Simulation summary

Ca3Ge4La [Pmm2]; a learned potential, on slabs that it relaxed and DFT didn't; mean surface energy of the equilibrium shape, from slabs that a learned potential relaxed and DFT didn't: 0.77 J/m²; share of the equilibrium shape on its main form of face, from slabs that a learned potential relaxed and DFT didn't: 55 %; flatness of the equilibrium shape, from slabs that a learned potential relaxed and DFT didn't: 1.14; elongation of the equilibrium shape, from slabs that a learned potential relaxed and DFT didn't: 1.21; sphericity of the equilibrium shape, from slabs that a learned potential relaxed and DFT didn't: 0.87